Computed values

At the r2SCAN+SOC + a Boltzmann size-effect model level, tetragonal In (I4/mmm, #139) (averaged over orientations, single crystal with fully diffuse surfaces) (remark: not checked against measurements) shows a square-wire resistivity at 295 K (5 nm wide) of 25.5 μΩ cm, a square-wire resistivity at 295 K (10 nm wide) of 17.7 μΩ cm, a square-wire resistivity at 295 K (20 nm wide) of 13.9 μΩ cm and a square-wire resistivity at 295 K (50 nm wide) of 11.8 μΩ cm. At the r2SCAN+rVV10 level, the etch step NF3(g) → F (on 1 Hf) + NF2 (on 1 Hf) (NF3 breaking its N-F bond) on bare monoclinic HfO2(-111) (1.31 nm² cell) shows a zero-point correction to the activation barrier (from the adsorbed state) of -0.06 eV, a zero-point correction to the transition-state energy (relative to the separated reactants) of -0.02 eV, a zero-point correction to the adsorption energy before reaction of 0.04 eV and a zero-point correction to the reaction energy (from the separated reactants to the product) of 0.00 eV. According to B2GP-PLYP-D3(BJ)//ωB97X-D3(BJ), gaseous SnF3Br (name: bromotrifluorotin) (remark: not checked against measurements) has a vertical ionization energy of 12.25 eV, an adiabatic ionization energy of 11.60 eV, a vertical electron affinity of 1.48 eV, an adiabatic electron affinity of 2.57 eV and an anion vertical detachment energy of 3.86 eV. According to LAK on r2SCAN geometries, an In atom (bonded to 7 O at 2.08 to 2.61 Å) in amorphous InGaZnO4 (defect-free, quenched sample 7) (remark: such values missed their lab check, which had only other elements; a learned potential made the glass) has a quadrupole coupling C_Q of ¹¹⁵In of 268 MHz. According to HSE06-D3//r2SCAN+rVV10, MoCl5 adsorbate on a bare α-MoO3(010) slab (coverage 0.77 per nm², intact) (remark: not checked against measurements; the gap nearly closes, so it's sensitive to the cell and method) has an adsorption energy (negative if bound) of -0.75 eV. According to PBEsol ΔSCF on r2SCAN+rVV10 geometries, a surface Ru atom (bonded to 9 Ru, and to Cl of the adsorbate; level with the adsorbate-free surface's top heavy atom; one of 6 alike) beside the adsorbed product of the step TiCl3* → TiCl2* + Cl* (earlier: TiCl4 dissociates at its bond to Cl) on bare Ru(0001) (coverage 0.99 per nm²) (remark: its lab check passed, but had no case like this; the product may have lower forms) has a core-level Ru 3d5/2 binding energy (from the Fermi level, calibrated to one measured line) of 279.77 eV and a core-level Ru 3d5/2 binding-energy shift (relative to the substrate's own line) of -0.23 eV. According to r2SCAN+rVV10, an inhibitor layer of (3-aminopropyl)triethoxysilane (bound by APTES + H* → SiC7H18NO2* + C2H6O) on amorphous SiO2 with 4.1 OH/nm² (1.45 nm² cell, 0.7 molecules per nm²) (remark: one patch of a glass that a learned potential made; the slab has a lower form) has a fraction of the surface covered by the molecules' van der Waals spheres of 0.41, a diameter of the widest opening of 7.9 Å and a mean height of the molecules' top atoms above the surface of 3.9 Å. At the PBEsol (partly with r2SCAN force constants) + T-matrix and Boltzmann transport level, F replacing P (F_P) in zincblende BP (F-43m, #216) (charge +1, 1 unpaired electron, F relaxed off the site, no free-carrier scattering, 1e20 defects/cm³) (remark: the same calculation in r2SCAN missed its lab check on dopants that give free carriers; leaves out scattering by the defect's spin or reorientation; from a small supercell, whose images affect the defect strongly) shows a lattice thermal conductivity at 200 K of 201 W/(m K), a lattice thermal conductivity at 400 K of 100 W/(m K) and a lattice thermal conductivity at 600 K of 74.0 W/(m K). At the rev-vdW-DF2 level, Rh(CH3C(O)CC(CH3)O)(acac) adsorbed on Al/Rh-terminated RhAl(110) (acac: acetylacetonate) shows a net Bader charge on the adsorbate of -1.99 e, a work function change on adsorption (one adsorbate per 1.77 nm²) of -1.10 eV and a highest harmonic wavenumber of the adsorbate of 3107 cm-1. At the RPBE//r2SCAN+rVV10 level, the removal of one surface atom as PdCl2(g) on Cl adsorbed on clean Pd(110), coverage 14.0 nm⁻² (0.86 nm² cell) (remark: not checked against measurements; a rebuilt layer, which a real surface needn't reach; an upper bound; its electronic state is in doubt; r2SCAN+rVV10's magnetism here may be an artefact) shows a removal energy (at the easiest site found, with any ligands taken from the surface) of 2.24 eV. At the r2SCAN+rVV10 level, octafluorocyclobutane adsorbed on β-Si3N4(0001) with 6.0 NH2 and 6.0 NH per nm² (coverage 0.67 per nm², intact) (remark: not checked against measurements) shows an adsorption energy (negative if bound) of -0.39 eV. According to rev-vdW-DF2, *MoO2F2 → *MoOF2 + *O on Mo(110) predosed with boron to 23.2 atoms nm⁻² (1.12 nm² cell) has a Mo-O distance in the transition state (breaking bond) of 2.78 Å, a magnitude of the transition state's imaginary frequency (rigid slab) of 56 cm-1 and a net Bader charge on the adsorbate in the transition state of -0.92 e. At the rev-vdW-DF2 on r2SCAN+rVV10 geometries level, one Cu atom on a free-standing 1H-WSe2 sheet missing one complete WSe_6 trigonal prism (remark: the same calculation in r2SCAN+rVV10 missed its lab check; the empty opening is metastable) shows a binding energy (at its deepest site, against the free atom, positive if bound) of 4.16 eV and an energy relative to an adatom on the pristine sheet (at its deepest site) of -3.17 eV. At the ωB97M-V/SMD//B3LYP-D4 level, the oxidation by aqueous H2O2 of the Si-Si bond at a (100)-like SiH(OH)-Si edge site of the H-terminated Si10 cage model of silicon (3 further explicit waters, etchant at 1 mol/L, multistep oxidation) (remark: this method missed its lab check) shows an electronic energy of the product complex relative to the separated reactants of -545.4 kJ/mol. According to r2SCAN+rVV10, a free-standing (-111) film of 2 cation layers cut from monoclinic (P21/c) ZrO2 (in-plane lattice relaxed, with areas as cut, bare) (remark: not checked against measurements; the k-mesh can miss a band edge) has an electron affinity (from the bulk band edge, mean of both faces) of 2.98 eV. According to r²SCAN, slip by 1/6[11-2] on (111) in cubic ZnTe (F-43m, #216) (in the glide set) has a slip vector length of 2.496 Å.